Compound & Method & Remark & Result \\
\hline
a single Co adatom on one layer of pseudomorphic Co on Cu(100) & r2SCAN+rVV10 & not checked against measurements; the added element's arrangement is assumed & hopping diffusion barrier in the easiest direction 0.716 eV; barrier for exchange with a surface atom 1.038 eV \\
a single Nb adatom on two layers of pseudomorphic Nb on W(110) & RPBE & not checked against measurements; functionals disagree on its spin; the added element's arrangement is assumed & hopping diffusion barrier in the easiest direction 0.171 eV \\
a single Cu adatom on Ru(0001) with Mo in a quarter of its top layer & r2SCAN+rVV10 & not checked against measurements; the added element's arrangement is assumed & hopping diffusion barrier in the easiest direction 0.233 eV \\
single Ru adatom on the Mo(110) surface alloy with 25 at.% Mg in the outermost layer & RPBE & not checked against measurements; the added element's arrangement is assumed & hopping diffusion barrier in the easiest direction 1.599 eV; barrier for exchange with a surface atom 1.623 eV \\